[DFT (r2SCAN)] Si: silicon with 1 C, 2 O and 1 H added, and 1 Si removed, structure 57a550: total energy change from the initial state = 0.00 eV
[PBEsol] HfO2: monoclinic HfO2 with 2 O added, in charge state −2, structure 775022: total energy change from the initial state = -0.09 eV
[PBEsol] SiO2: α-quartz with 3 C and 1 H added, and 3 Si removed, in charge state +1, structure e89254: total energy change from the initial state = -0.22 eV